Computed values

- C13H13NOS (space group P21): r²SCAN+rVV10 shifted to the HSE06 gap direct absorption edge (α = 1 μm⁻¹) 3.94 eV, calculated absorption onset relative to the band gap 0.05 eV, direct absorption edge (α = 10 μm⁻¹) 3.95 eV, absorption coefficient at 589 nm from direct transitions 0.00 per μm, limiting efficiency of a 0.5-micrometre-thick solar cell based on the direct absorption spectrum 0.1 %
- Cu(H2PO2)2 (space group Pbca): r²SCAN+rVV10 shifted to the HSE06 gap direct absorption edge (α = 1 μm⁻¹) 4.31 eV, calculated absorption onset relative to the band gap 0.04 eV, direct absorption edge (α = 10 μm⁻¹) 4.37 eV, absorption coefficient at 589 nm from direct transitions 0.00 per μm, limiting efficiency of a 0.5-micrometre-thick solar cell based on the direct absorption spectrum 0.0 %